DFT results

orthorhombic Ti3GeC in Pnma, No. 62 | r2SCAN | C 2p orbital occupancy per atom 3.4 | occupied C 2p band center relative to the Fermi level -3.49 eV
triclinic C18H20N8O2Pd in P-1, No. 2 | r²SCAN+rVV10 | Pd 4d orbital occupancy per atom 8.8 | mean energy of the filled palladium 4d states measured from the valence band edge -2.17 eV | C 2p orbital occupancy per atom 2.6 | mean energy of the filled carbon 2p states measured from the valence band edge -4.76 eV | O 2p orbital occupancy per atom 4.7 | mean energy of the filled oxygen 2p states measured from the valence band edge -3.61 eV
monoclinic Ca4Cu2Au5 in P2/m, No. 10 | r2SCAN | Cu 3d orbital occupancy per atom 9.9 | occupied Cu 3d band center relative to the Fermi level -2.91 eV | Au 5d orbital occupancy per atom 9.8 | occupied Au 5d band center relative to the Fermi level -4.80 eV
tetragonal YNbGe in I4/mmm, No. 139 | r2SCAN | Y 4d orbital occupancy per atom 2.1 | occupied Y 4d band center relative to the Fermi level -1.77 eV | Nb 4d orbital occupancy per atom 4.2 | occupied Nb 4d band center relative to the Fermi level -1.84 eV | Ge 4s orbital occupancy per atom 1.3 | occupied Ge 4s band center relative to the Fermi level -8.69 eV
Ti4IrAl in C2/m | r2SCAN | Ti 3d orbital occupancy per atom 2.9 | occupied Ti 3d band center relative to the Fermi level -1.61 eV | Ir 5d orbital occupancy per atom 7.9 | occupied Ir 5d band center relative to the Fermi level -3.66 eV | Al 3p orbital occupancy per atom 2.6 | occupied Al 3p band center relative to the Fermi level -2.85 eV
hexagonal LaPtAl in P-62m, No. 189 | r2SCAN | La 5d orbital occupancy per atom 2.2 | occupied La 5d band center relative to the Fermi level -2.73 eV | La 4f orbital occupancy per atom 0.2 | occupied La 4f band center relative to the Fermi level -2.19 eV | Pt 5d orbital occupancy per atom 8.9 | occupied Pt 5d band center relative to the Fermi level -3.67 eV
monoclinic Na2Cr2USe6 in C2/m, No. 12 | r2SCAN | Cr 3d orbital occupancy per atom 4.7 | mean energy of the filled chromium 3d states measured from the valence band edge -2.47 eV | U 6d orbital occupancy per atom 2.4 | U 5f orbital occupancy per atom 2.9 | mean energy of the filled uranium 5f states measured from the valence band edge -0.70 eV | Se 4p orbital occupancy per atom 4.6
monoclinic Rb3K(O2)3 in C2/c, No. 15 | r2SCAN | Rb 4p orbital occupancy per atom 6.0 | occupied Rb 4p band center relative to the Fermi level -11.23 eV | K 3p orbital occupancy per atom 6.0 | occupied K 3p band center relative to the Fermi level -13.92 eV | O 2p orbital occupancy per atom 4.4 | occupied O 2p band center relative to the Fermi level -4.11 eV
monoclinic Ba2SiPo2S2 in P21/m, No. 11 | r²SCAN+rVV10 | Ba 5p orbital occupancy per atom 6.0 | mean energy of the filled barium 5p states measured from the valence band edge -13.14 eV | Si 3p orbital occupancy per atom 2.4 | Po 6p orbital occupancy per atom 4.8 | mean energy of the filled polonium 6p states measured from the valence band edge -1.65 eV | S 3p orbital occupancy per atom 5.0
Mo3CrB4 in Amm2 | r2SCAN | Mo 4d orbital occupancy per atom 5.1 | occupied Mo 4d band center relative to the Fermi level -3.73 eV | Cr 3d orbital occupancy per atom 5.0 | occupied Cr 3d band center relative to the Fermi level -2.41 eV | B 2p orbital occupancy per atom 2.5 | occupied B 2p band center relative to the Fermi level -5.23 eV
monoclinic Ag3Ni2RhO6 in C2/m, No. 12 | r²SCAN+U | Ag 4d orbital occupancy per atom 9.8 | occupied Ag 4d band center relative to the Fermi level -3.20 eV | Ni 3d orbital occupancy per atom 8.2 | occupied Ni 3d band center relative to the Fermi level -3.26 eV | Rh 4d orbital occupancy per atom 7.0 | occupied Rh 4d band center relative to the Fermi level -3.17 eV
tetragonal SrCuBiSb in P4/nmm, No. 129 | r²SCAN+rVV10 | Cu 3d orbital occupancy per atom 9.8 | occupied Cu 3d band center relative to the Fermi level -3.10 eV | Bi 6s orbital occupancy per atom 1.8 | occupied Bi 6s band center relative to the Fermi level -10.55 eV | Bi 6p orbital occupancy per atom 3.6 | occupied Bi 6p band center relative to the Fermi level -2.10 eV
monoclinic Hf2PtCu in P21/m, No. 11 | r2SCAN | Hf 5d orbital occupancy per atom 3.1 | occupied Hf 5d band center relative to the Fermi level -2.70 eV | Pt 5d orbital occupancy per atom 8.8 | occupied Pt 5d band center relative to the Fermi level -4.54 eV | Cu 3d orbital occupancy per atom 9.6 | occupied Cu 3d band center relative to the Fermi level -3.70 eV
triclinic KBiGe2Cl8 in P-1, No. 2 | r²SCAN+rVV10 | K 3p orbital occupancy per atom 6.0 | mean energy of the filled potassium 3p states measured from the valence band edge -12.08 eV | Bi 6s orbital occupancy per atom 2.0 | mean energy of the filled bismuth 6s states measured from the valence band edge -9.59 eV | Bi 6p orbital occupancy per atom 1.8 | Ge 4s orbital occupancy per atom 1.9
rhombohedral CeU4CN4 in R-3m, No. 166 | r2SCAN | Ce 5d orbital occupancy per atom 1.8 | occupied Ce 5d band center relative to the Fermi level -2.53 eV | Ce 4f orbital occupancy per atom 1.0 | occupied Ce 4f band center relative to the Fermi level -1.01 eV | U 6d orbital occupancy per atom 2.1 | occupied U 6d band center relative to the Fermi level -2.81 eV
CrHf2S4 in C2/m | r2SCAN | Cr 3d orbital occupancy per atom 4.9 | occupied Cr 3d band center relative to the Fermi level -2.34 eV | Hf 5d orbital occupancy per atom 2.9 | S 3p orbital occupancy per atom 4.6 | occupied S 3p band center relative to the Fermi level -4.89 eV
triclinic C10H10N4O2 in P-1, No. 2 | r²SCAN+rVV10 | N 2p orbital occupancy per atom 3.3 | mean energy of the filled nitrogen 2p states measured from the valence band edge -4.38 eV
cubic TiNiZnIn in F-43m, No. 216 | r2SCAN | Ti 3d orbital occupancy per atom 3.1 | occupied Ti 3d band center relative to the Fermi level -2.12 eV | Ni 3d orbital occupancy per atom 8.9 | occupied Ni 3d band center relative to the Fermi level -2.22 eV | Zn 3d orbital occupancy per atom 9.9 | occupied Zn 3d band center relative to the Fermi level -8.26 eV
tetragonal CaTiSb in P4/nmm, No. 129 | r2SCAN | Ti 3d orbital occupancy per atom 3.0 | occupied Ti 3d band center relative to the Fermi level -1.14 eV | Sb 5s orbital occupancy per atom 1.7 | occupied Sb 5s band center relative to the Fermi level -9.92 eV | Sb 5p orbital occupancy per atom 4.5 | occupied Sb 5p band center relative to the Fermi level -3.13 eV
zero-dimensional perovskite Cs4SnBr6 | r²SCAN+rVV10 | Cs 5p orbital occupancy per atom 6.0 | mean energy of the filled cesium 5p states measured from the valence band edge -7.53 eV | Sn 5s orbital occupancy per atom 1.9 | mean energy of the filled tin 5s states measured from the valence band edge -4.82 eV | Sn 5p orbital occupancy per atom 1.5 | Br 4p orbital occupancy per atom 5.6
triclinic C22H16AgN2O8S8 in P-1, No. 2 | r²SCAN+rVV10 | N 2p orbital occupancy per atom 3.6 | occupied N 2p band center relative to the Fermi level -4.14 eV | H 1s orbital occupancy per atom 0.6 | occupied H 1s band center relative to the Fermi level -7.06 eV | S 3p orbital occupancy per atom 3.7 | occupied S 3p band center relative to the Fermi level -5.48 eV
Nb12Zn3Al in Pmmm | r2SCAN | Nb 4d orbital occupancy per atom 4.4 | occupied Nb 4d band center relative to the Fermi level -1.88 eV | Zn 3d orbital occupancy per atom 9.9 | occupied Zn 3d band center relative to the Fermi level -7.11 eV | Al 3p orbital occupancy per atom 2.2 | occupied Al 3p band center relative to the Fermi level -2.61 eV
Tl3CoBr6 in Cmc21 | r²SCAN+U+rVV10 | Tl 6s orbital occupancy per atom 1.8 | occupied Tl 6s band center relative to the Fermi level -3.62 eV | Tl 6p orbital occupancy per atom 0.9 | Co 3d orbital occupancy per atom 7.3 | occupied Co 3d band center relative to the Fermi level -3.73 eV | Br 4p orbital occupancy per atom 5.4
monoclinic Rb3LaF6 in C2/m, No. 12 | r2SCAN | F 2p orbital occupancy per atom 5.7 | mean energy of the filled fluorine 2p states measured from the valence band edge -0.69 eV
cubic LaTiO3 | r²SCAN+U | O 2p orbital occupancy per atom 4.9 | occupied O 2p band center relative to the Fermi level -6.22 eV
monoclinic LaSi5 in C2/m, No. 12 | r2SCAN | La 5d orbital occupancy per atom 2.2 | occupied La 5d band center relative to the Fermi level -3.00 eV | La 4f orbital occupancy per atom 0.2 | occupied La 4f band center relative to the Fermi level -1.80 eV | Si 3p orbital occupancy per atom 2.7 | occupied Si 3p band center relative to the Fermi level -3.76 eV
trigonal PtSeS in P3m1, No. 156 | r²SCAN+rVV10 | Pt 5d orbital occupancy per atom 8.3 | mean energy of the filled platinum 5d states measured from the valence band edge -4.54 eV | Se 4p orbital occupancy per atom 4.2 | mean energy of the filled selenium 4p states measured from the valence band edge -4.04 eV | S 3p orbital occupancy per atom 4.4 | mean energy of the filled sulfur 3p states measured from the valence band edge -4.00 eV
hexagonal Eu4OCl6 in P63mc, No. 186 | r²SCAN+rVV10 | Eu 5d orbital occupancy per atom 0.9 | mean energy of the filled europium 5d states measured from the valence band edge -5.94 eV | Eu 4f orbital occupancy per atom 7.0 | mean energy of the filled europium 4f states measured from the valence band edge -0.22 eV | O 2p orbital occupancy per atom 4.8 | mean energy of the filled oxygen 2p states measured from the valence band edge -4.51 eV
monoclinic Ac2CrO6 in C2/c, No. 15 | r2SCAN | Cr 3d orbital occupancy per atom 3.9 | mean energy of the filled chromium 3d states measured from the valence band edge -4.70 eV | Ac 6d orbital occupancy per atom 1.1 | mean energy of the filled actinium 6d states measured from the valence band edge -1.94 eV | Ac 5f orbital occupancy per atom 0.4 | mean energy of the filled actinium 5f states measured from the valence band edge -1.51 eV
rhombohedral Na8PbSi6O18 in R-3m, No. 166 | r2SCAN | Pb 6s orbital occupancy per atom 0.8 | mean energy of the filled lead 6s states measured from the valence band edge -7.41 eV | Pb 6p orbital occupancy per atom 0.9 | mean energy of the filled lead 6p states measured from the valence band edge -3.93 eV | Si 3p orbital occupancy per atom 0.9 | mean energy of the filled silicon 3p states measured from the valence band edge -4.01 eV
Zr6PdTe2 in P-62m | r2SCAN | Zr 4d orbital occupancy per atom 3.2 | occupied Zr 4d band center relative to the Fermi level -1.87 eV | Pd 4d orbital occupancy per atom 9.0 | occupied Pd 4d band center relative to the Fermi level -4.25 eV | Te 5s orbital occupancy per atom 1.6 | occupied Te 5s band center relative to the Fermi level -13.19 eV
NaLaCdCl6 in P-31c | r²SCAN+rVV10 | La 5d orbital occupancy per atom 1.5 | La 4f orbital occupancy per atom 0.2 | mean energy of the filled lanthanum 4f states measured from the valence band edge -0.70 eV | Cd 4d orbital occupancy per atom 10 | mean energy of the filled cadmium 4d states measured from the valence band edge -6.23 eV | Cl 3p orbital occupancy per atom 5.6